{"formula": "Ti3GeN", "sg": "Cmcm", "case": "neutral Ge antisite on the Ti site (15-fold site), 30-atom simulation cell", "xc": "DFT-HSE06", "N(E) within ~0.4 eV of E_F [states/eV per atom]": 0.413}
{"formula": "AlPS4", "sg": "C2/m", "case": "2D form, 1L nanosheet", "xc": "HSE06+D3", "VBM depth below vacuum [eV]": 6.9}